Simulation summary

Tm3Ni6Si2 (space group Im-3m, cubic); GGA-PBE; lattice constant a 8.690 Å
MnSbPO5 (space group C2/m, monoclinic); PBE+U; lattice constant a 12.13 Å; lattice constant b 5.422 Å; lattice constant c 6.545 Å; β of the conventional cell 110.1 °
TiNbVN3 (space group Imm2, orthorhombic), under uniaxial strain of +3% in the [100] direction; GGA-PBE; lattice constant a 3.095 Å; lattice constant b 4.275 Å; lattice constant c 8.987 Å; density 6.529 g/cm³; mean distance to the nearest neighbour 2.116 Å; shortest distance from Nb to its first shell of neighbours 2.138 Å
CaMgO4 (space group P2_1/c, monoclinic); GGA-PBEsol; lattice constant a 5.106 Å; lattice constant b 5.015 Å; lattice constant c 5.168 Å; density 3.222 g/cm³; mean distance to the nearest neighbour 1.713 Å; β of the conventional cell 91.06 °